Calculated properties

When olivine-type Mn₂GeSe₄ is calculated with DFT (r2SCAN), the 44 component of the elastic stiffness tensor in Voigt notation is 22.5 GPa, the 55 component of the elastic stiffness tensor in Voigt notation is 20.4 GPa and the 66 component of the elastic stiffness tensor in Voigt notation is 22.5 GPa.
We ran DFT (r2SCAN) on inverse Heusler Fe2CoSi (F-43m) and found that its 11 component of the elastic stiffness tensor in Voigt notation is 301 GPa, its 12 component of the elastic stiffness tensor in Voigt notation is 176 GPa and its 44 component of the elastic stiffness tensor in Voigt notation is 166 GPa.